Simulation summary

magnesium aluminate spinel (Fd-3m) by diffusion Monte Carlo on cohesion (with LDA's fixed nodes, against r2SCAN) => DMC correction to the cohesive energy -0.04 eV atom⁻¹
diphosphorus pentoxide (Fdd2) by diffusion Monte Carlo on cohesion (with LDA's fixed nodes, against r2SCAN) => DMC correction to the cohesive energy 0.00 eV atom⁻¹
SiBCNH3Cl5 (P21/m) by diffusion Monte Carlo on cohesion (with LDA's fixed nodes, against r2SCAN) => DMC correction to the cohesive energy 0.04 eV atom⁻¹
Cs2B12H12 (Fm-3) by diffusion Monte Carlo on cohesion (with LDA's fixed nodes, against r2SCAN) => DMC correction to the cohesive energy -0.06 eV atom⁻¹